DFT results

compound, space group, case, theory, remark, ²⁹Si A-tensor principal component of least magnitude [MHz], ²⁹Si hyperfine parameter A2 (principal values ordered by magnitude) [MHz], largest-magnitude principal value of the ²⁹Si hyperfine tensor [MHz]
c-Si, -, "substitutional gold atom adjacent to iron at an interstitial site, charge +1, spin 1, about Cs symmetry, nucleus: Si with 3 Si at 2.36 to 2.38 Å, 1 Au at 2.49 Å and 1 Fe at 2.57 Å, 2.57 Å from the atom with the most spin, mean of 2 alike", hybrid DFT (HSE06), may be spin-contaminated; the isotropic part lacks core polarization, 4.70, 12.3, 28.7
orthorhombic Si2N2O, Cmc21, "aluminum replacing silicon adjacent to phosphorus replacing silicon, charge +1, spin 1/2, about C1 symmetry, nucleus: Si with 1 O at 1.62 Å and 3 N at 1.70 to 1.76 Å, 1.76 Å from the atom with the most spin", hybrid DFT (HSE06), the isotropic part lacks core polarization, 25.0, 25.1, 25.6
β-Si3N4, P63/m, "interstitial Ir, charge -2, spin 1/2, about C3h symmetry, nucleus: Si with 4 N at 1.78 to 1.86 Å and 1 Ir at 2.45 Å, 2.45 Å from the atom with the most spin, mean of 3 alike", hybrid DFT (HSE06), this charge is never the stable one; the isotropic part lacks core polarization, -2.59, -2.70, -16.9
zinc-blende SiC, -, "aluminum replacing silicon adjacent to a carbon-on-silicon antisite, 3C polytype, charge 0, spin 1/2, about Cs symmetry, nucleus: Si with 4 C at 1.88 to 1.93 Å, 3.31 Å from the atom with the most spin, mean of 2 alike", hybrid DFT (HSE06), the isotropic part lacks core polarization, 4.42, 5.04, 5.33